Formula & Space group & System & Method & Result \\
\hline
ordered In₀.₅Ga₂.₅NAs₂ & Pm & - & rSCAN & near-Fermi-level density of states (DOS, window half-width ≈ 0.4 eV) 0.076 states/eV per atom \\
SnSeTe & P3m1 & - & PBE+D3(BJ) & near-Fermi-level density of states (DOS, window half-width ≈ 0.4 eV) 0.516 states/eV per atom \\
HfGe₂NbO₈ & C222 & +1.2% uniaxial strain along [010] & DFT (PBE) & near-Fermi-level density of states (DOS, window half-width ≈ 0.4 eV) 0.235 states/eV per atom; E_strain 0.457 meV/atom; longitudinal stress in uniaxial tension (+) or compression (−) 1.196 GPa \\
Pt₂CrB₃ & Amm2 & on the lattice of CrNi2B3 & DFT (PBE) & near-Fermi-level density of states (DOS, window half-width ≈ 0.4 eV) 0.445 states/eV per atom \\
Mn₃HgTe₄ & P3̄m1 & spins alternating (10-10) planes & DFT (PBE) & near-Fermi-level density of states (DOS, window half-width ≈ 0.4 eV) 0.639 states/eV per atom; maximum site-projected spin moment 3.517 Bohr magnetons; ΔE vs. FM start 32.31 meV per Mn atom \\
ordered W₀.₅Mo₀.₅O₂ & P4̄2₁m & - & DFT (r2SCAN) & near-Fermi-level density of states (DOS, window half-width ≈ 0.4 eV) 0.239 states/eV per atom \\
ordered ScTe₀.₅Se₀.₅ & P3m1 & -1.5% uniaxial strain along [1-100] & DFT (r2SCAN) & near-Fermi-level density of states (DOS, window half-width ≈ 0.4 eV) 0.543 states/eV per atom \\
AlTa₃C₂ & P6₃/mmc & - & DFT (PBEsol) & near-Fermi-level density of states (DOS, window half-width ≈ 0.4 eV) 0.204 states/eV per atom \\